Within a learned potential, quasi-harmonic to first order, on a structure that the potential relaxed and DFT didn't, GdSc15O24 (R-3) is found to have an α_c (300 K, MLIP) of 5.7 10⁻⁶/K.